Compound, Symmetry, System, Method, Result
Rb4In2O3, C2/m, -, optB86b-vdW, ΔEf -1.21 eV atom⁻¹
niobium-decorated Σ5(310) boundary of copper, -, -, VASP (PBEsol), grain-boundary energy γGB -0.069 J m-2; grain boundary segregation energy -1.38 eV per solute; embrittling energy -1.10 eV per solute; weakest-bound solute segregation energy -1.38 eV
tetragonal lithium zinc tin oxide (Li2ZnSnO4), I-4, -, HSE06, calculated direct gap Eg^dir 3.64 eV
cubic O3SbTl, Fd-3m, -, r²SCAN+rVV10, net magnetization 0.00 μB/atom
"GaN: GaN with 1 In, 2 N and 1 Si added, and 2 Ga removed, in charge state +1, structure 65f262", -, -, our DFT code (PBEsol), energy relative to the starting structure 0.50 eV
SrLa3Sb2, P4/nmm, -, PBE, calculated density 6.09 g/cm³; energy above the convex hull of competing phases 10 meV/atom; cohesion energy 4.18 eV atom⁻¹; DOS at the Fermi level 1.11 per eV per atom
YCBr, C2/m, -, r²SCAN+D4, atomic volume 21.8 Å³ per atom
Be in a 10 nm thick Ga18In18N36 layer, -, -, VASP (PBE+U), trap level above the valence band edge 0.6548 eV; log₁₀ τ_SRH -9.18 s; IQE at an injection current density of 1000 A cm⁻² 1.71 %
trigonal lithium calcium oxide (Li2CaO2), P-3m1, -, r²SCAN, atomic volume 10.4 Å³ per atom
"0.7 µm of Al3InAs4, doped to 1e15 cm⁻³", -, -, VASP (PBE), breakdown voltage (BV) 30.7 V; tunneling current density at breakdown (log10) -10.6 A/cm²; electron-initiated impact ionisation threshold 2.66 eV; electron drift velocity vn at electrical breakdown 0.582 10⁷ cm/s; E(αp = 10⁴ cm⁻¹) 0.480 MV/cm
ZnTe–CdTe alloy (20% CdTe) doped with Li to 10^18.9 cm⁻³ and grown at 950 °C at anion share 1, -, -, HSE (33% exact exchange) defect energies in mass action, common logarithm of the number of holes per cubic centimeter 18.88; dopant supersaturation -0.436 eV
rhombohedral magnesium molybdenum oxide (Mg3MoO6), R3, (11-20) surface plane, band alignment in G0W0 (on r²SCAN's bands), IP (G0W0) 8.82 eV; depth of the G0W0 conduction band minimum below the vacuum level at the most stable surface 4.37 eV